the gas-phase reaction ZnH(OMe) → ZnH2 + HCHO by PBE0-D3(BJ) (remark: not checked against measurements) => one-step enthalpy of the transition state relative to the reactants at 298 K 150.0 kJ/mol, molar entropy of activation for one step at 298 K and 1 bar -9 J/(mol K)
GaF3(01-12) with one added GaF3 unit, reaction Ga* + 3 F* + Hhfac(g) → GaF2(hfac)(g) + HF(g) at the added Ga atom (originally bonded to 6 F), 2.01 nm² cell by ωB97M-V//r2SCAN+rVV10 (remark: r2SCAN+rVV10 missed its lab check on which materials etch) => energy change of the overall reaction per etched atom 1.96 eV